We ran PBEsol on the point defect O_F in cubic FeZrF6 (iron zirconium fluoride) (space group Fm-3m) (4.17% O) and found that its density of states within about 0.4 eV of the Fermi level is 0.402 states/eV per atom, its spin polarisation near the Fermi level is -100 %, its net spin moment of the cell is 17 μB and its largest spin moment on one atom is 3.653 μB.
When the (010) surface of orthorhombic La-Y-Ni-Cu compound LaYNiCu (space group Amm2) (3.8 Å film) is calculated with PBEsol+DMFT, the largest lasting moment of a d shell in the paramagnet is 0.011 μB, the largest instantaneous moment of a d shell is 1.004 μB and the mass enhancement of the quasiparticles is 1.029.